DFT results

Formula & Symmetry & System & Theory & Remark & Result \\
\hline
InGa3O6 & R3 & - & MACE-MPA-0+D3(BJ) (machine-learned potential) & - & cell volume per atom 10.5 Å^3/atom \\
Hf$_{4}$TiCrC$_{2}$N$_{4}$ & Amm2 & - & GGA-PBEsol & doubtful & magnetic moment 0.20 Bohr magnetons per atom \\
MgTe & F-43m & (110) surface, 4.6 Å film & PBEsol+SOC & - & electron affinity 3.13 eV \\
ScCo2Si2 & I4/mmm & (100) surface, 5.6 Å film & DFT-LDA & - & DOS within ~0.2 eV of E$_{F}$ 0.772 states/eV per atom \\
Ga$_{2}$AlPAs$_{2}$(010) slab & Cm & thickness t = 4.0 Å & HSE06@PBE & - & electron affinity 3.40 eV \\
CoNiSi$_{2}$ & P2$_{1}$ & - & MACE-MPA-0 (machine-learned potential) & - & cell volume per atom 10.9 Å^3/atom \\
SnSi$_{3}$Ge$_{4}$ & P$\bar{4}$3m & - & AM05 & - & ΔH$_{mix}$ relative to SiGe (F$\bar{4}$3m) and SnGe (F$\bar{4}$3m) 37.15 meV/atom \\
CoSbO4 & Imma & - & GLLB-SC & - & calculated band-gap energy 2.79 eV \\